## N_O point defect close to the interface of amorphous SiO2 on amorphous InGaZnO4, 3.0 Å into the amorphous InGaZnO4 from interface 1
HISS results
remark: one site in one model; shallow levels aren't counted; includes a wider rearrangement of the stack; its depth differs with its charge
equilibrium trap charge state with E_F at E_v of a-InGaZnO4: 7 e
stable charge state at the CBM of amorphous InGaZnO4: -1 e

## amorphous InGaZnO4 surface model (OH coverage = 6.9 nm⁻²), band of the In-O stretch of OH bonded to Al and In (mixed with the skeletal bend at Al bonded to two C and two O; one mode per cell) at the reacting site after the step O-H* + AlMe3 → O-AlMe2* + CH4, 1.2 nm² cell
PBEsol results
remark: one small patch, and a learned potential made the glass; the product may have lower forms
average length of the stretching bonds: 2.179 angstrom

## breaking of the germanium-germanium bond in Ge(GeH3)2(OH)-GeH3 (a molecular model of germanium) by the NH2O⁻ ion in water, 3 further explicit waters, etchant at 1 mol/L, associative path
r2SCAN-D4/SMD//B3LYP-D4 results
remark: this method missed its lab check; ωB97M-V's barriers for Ge and SiGe are far above those from measured etch rates
Gibbs free energy of activation ΔG‡ at 25 °C for the greatest climb from the reactants or any previously reached minimum: 67.7 kJ mol⁻¹
log10 k (Eyring, per bond, k in s⁻¹, 25 °C, 1 M etchant): 0.9

## monoclinic-phase HfO2 (-111), bare prior to replacing O with 2 F (3.1 per square nanometre), recoil ejection of Hf from the surface, kick along the outward normal to the Hf atom, which has 4 Hf-O and 3 Hf-F bonds to the surface and lies 1.78 Å below the highest atom, 1.31 nm² cell at 0 K, one trajectory after a recoil of 23.71 eV, the departing fragment being the kicked atoms with any ligands that hung on them, less any that have broken away
r2SCAN molecular dynamics results
m_sph of the departing fragment at t = 120.14 fs: 0.00 μB
m_sph of the departing fragment at t = 169.47 fs: 0.00 μB
m_sph of the departing fragment at t = 212.8 fs: 0.00 μB
m_sph of the departing fragment at t = 254.72 fs: 0.00 μB